GGA-PBEsol gives the francium palladium fluoride Fr2PdF5 [P4/mmm] ((001)-plane biaxial strain: -1%) a volume of 22.2 Å³ per atom.
PBEsol+D3(BJ) predicts that intermetallic CaCu2Ga [R-3m] has a formation energy of -0.23 eV per atom.